## CsRbLiRhBr₆ (P3m1)
PBEsol results
remark: doubtful
hole conductivity effective mass (directional harmonic mean): 2.403 m_e